ordered PbSnSe₀.₅STe₀.₅ (Pmmm, orthorhombic) was studied in mBEEF (remark: doubtful: the cell and its end members may not have kept one structure), where its E_mix (ref. Pb₂Sn₂Se₃Te and Pb₂Sn₂S₃Te, both Pmmm) equals 8.326 meV/atom.

Within r2SCANh, Pb2Sn2Se2STe (Pmmm) (remark: doubtful: the cell and its end members may not have kept one structure) is found to have an E_mix (ref. Pb₂Sn₂Se₃Te and Pb₂Sn₂S₃Te, both Pmmm) of 0.661 meV/atom.